First-principles data

| Formula | Space group | Functional | r²SCAN bandgap Eg with SOC [eV] |
|---|---|---|---|
| FeRu2Al4Si | No. 123 | r2SCAN with spin-orbit coupling | 0.00 |
| PbB6 | Pm-3m | r2SCAN with spin-orbit coupling | 0.36 |
| Cd3SeS2 | I4/mmm | r2SCAN with spin-orbit coupling | 0.27 |
| Sc2Te3 | C2/m | r2SCAN with spin-orbit coupling | 0.02 |
| RaB6 | Pm-3m | r2SCAN with spin-orbit coupling | 0.36 |
| BiHgSe | No. 164 | r2SCAN with spin-orbit coupling | 0.00 |
| SrGeSF | No. 166 | r2SCAN with spin-orbit coupling | 0.00 |
| Sn2Bi | No. 166 | r2SCAN with spin-orbit coupling | 0.00 |